Simulation summary

Mg6Si2N (#225), Cd incorporated on the Mg sublattice (Cd_Mg), 1 in 48 | optPBE-vdW | average DOS within approximately ±0.4 eV of the Fermi level: 0.349 states/eV per atom